Simulation summary

| Formula | Space group | Functional | Result |
|---|---|---|---|
| Na3Gd(CO3)3 | Ama2 | r²SCAN+SOC | Gd orbital moment for magnetization along the c axis 0.015 Bohr magnetons; gadolinium orbital moment m_orb for S ∥ a 0.015 Bohr magnetons |
| TiNiRhPd | Pmmm | r²SCAN+SOC | rhodium orbital moment m_orb for S ∥ a 0.018 Bohr magnetons; palladium orbital moment m_orb for S ∥ a 0.010 Bohr magnetons; Ti orbital moment for magnetization along the c axis -0.004 Bohr magnetons; Ni orbital moment for magnetization along the c axis 0.040 Bohr magnetons |
| CaMnO₃ | Imma | r²SCAN+SOC | manganese orbital moment m_orb for S ∥ a -0.015 Bohr magnetons; Mn orbital moment for magnetization along the b axis -0.015 Bohr magnetons |
| ScTi4Co5 | P4/mmm | r²SCAN+SOC | Sc orbital moment for magnetization along the c axis -0.008 Bohr magnetons; scandium orbital moment m_orb for S ∥ a -0.008 Bohr magnetons |
| LaCo2In5 | Immm | r²SCAN+SOC | Co orbital moment for magnetization along [1 0.08 0] 0.102 Bohr magnetons |
| Ta₂MnRh₉ | P4/mmm | r²SCAN+SOC | Ta orbital moment for magnetization along the c axis 0.001 Bohr magnetons; Mn orbital moment for magnetization along the c axis 0.026 Bohr magnetons; tantalum orbital moment m_orb for S ∥ a 0.002 Bohr magnetons; manganese orbital moment m_orb for S ∥ a 0.027 Bohr magnetons |
| Zr₂Mn₃Ni | R3̄m | r²SCAN+SOC | Zr orbital moment for magnetization along the c axis -0.021 Bohr magnetons; Mn orbital moment for magnetization along the c axis 0.006 Bohr magnetons; zirconium orbital moment m_orb for S ∥ a -0.026 Bohr magnetons; manganese orbital moment m_orb for S ∥ a 0.007 Bohr magnetons |
| MnNbVO6 | Cm | r²SCAN+SOC | V orbital moment for magnetization along [1 0 0.35] -0.003 Bohr magnetons |
| MnCoAs | Pnma | r²SCAN+SOC | Mn orbital moment for magnetization along the b axis 0.015 Bohr magnetons; As orbital moment for magnetization along the b axis 0.003 Bohr magnetons; manganese orbital moment m_orb for S ∥ a 0.018 Bohr magnetons; cobalt orbital moment m_orb for S ∥ a 0.037 Bohr magnetons; arsenic orbital moment m_orb for S ∥ a 0.002 Bohr magnetons |
| Tl₂CaMnCl₆ | R3̄ | r²SCAN+SOC | Mn orbital moment for magnetization along the c axis 0.004 Bohr magnetons; manganese orbital moment m_orb for S ∥ a 0.004 Bohr magnetons |
| K2NiF4-type Sr₂MnO₄ | - | r²SCAN+SOC | Mn orbital moment for magnetization along the c axis -0.016 Bohr magnetons; m_orb(Mn) for M ∥ [1 1̄ 0] -0.013 Bohr magnetons |
| MnRhGa2 | P4/mmm | r²SCAN+SOC | Mn orbital moment for magnetization along the c axis 0.026 Bohr magnetons; Rh orbital moment for magnetization along the c axis 0.009 Bohr magnetons; manganese orbital moment m_orb for S ∥ a 0.007 Bohr magnetons; rhodium orbital moment m_orb for S ∥ a 0.006 Bohr magnetons |
| CaZrNi₁₀ | Pmmm | r²SCAN+SOC | Zr orbital moment for magnetization along the c axis -0.007 Bohr magnetons |
| CoNi₆Rh | P4/mmm | r²SCAN+SOC | Rh orbital moment for magnetization along the c axis 0.067 Bohr magnetons; rhodium orbital moment m_orb for S ∥ a 0.071 Bohr magnetons |
| K₂Cr₂SnS₆ | C2/m | r²SCAN+SOC | Cr orbital moment for magnetization along [1 0 0.08] -0.017 Bohr magnetons; Cr orbital moment for magnetization along [0.21 0 1] -0.017 Bohr magnetons |
| CrPt₈ | I4/mmm | r²SCAN+SOC | m_orb(Cr) for M ∥ [110] 0.148 Bohr magnetons |
| Cr₂Zn₉Ga₃ | P3̄m1 | r²SCAN+SOC | Cr orbital moment for magnetization along the c axis -0.026 Bohr magnetons; chromium orbital moment m_orb for S ∥ a -0.017 Bohr magnetons |
| Ca₃MnO₄ | C2/m | r²SCAN+SOC | Mn orbital moment for magnetization along [0.18 −0.03 1] 0.002 Bohr magnetons; Mn orbital moment for magnetization along [1 −0.20 −0.35] 0.002 Bohr magnetons |
| NiRuRhIr | R3m | r²SCAN+SOC | rhodium orbital moment m_orb for S ∥ a 0.015 Bohr magnetons; iridium orbital moment m_orb for S ∥ a 0.003 Bohr magnetons |
| VNi2Pt5 | Pbam | r²SCAN+SOC | Ni orbital moment for magnetization along the c axis -0.006 Bohr magnetons; Ni orbital moment for magnetization along the b axis 0.000 Bohr magnetons |
| MnPdBr₆ | C2/m | r²SCAN+SOC | Mn orbital moment for magnetization along [0.47 0 1] 0.019 Bohr magnetons; Mn orbital moment for magnetization along the b axis 0.020 Bohr magnetons |
| antiperovskite Mn₃RhN | - | r²SCAN+SOC | Mn orbital moment for magnetization along the c axis 0.014 Bohr magnetons; Rh orbital moment for magnetization along the c axis 0.017 Bohr magnetons; manganese orbital moment m_orb for S ∥ a 0.013 Bohr magnetons |
| V₂CrRh₉ | P4/mmm | r²SCAN+SOC | Cr orbital moment for magnetization along the c axis 0.003 Bohr magnetons; chromium orbital moment m_orb for S ∥ a -0.007 Bohr magnetons |
| Nb2CoIr9 | P4/mmm | r²SCAN+SOC | niobium orbital moment m_orb for S ∥ a 0.008 Bohr magnetons |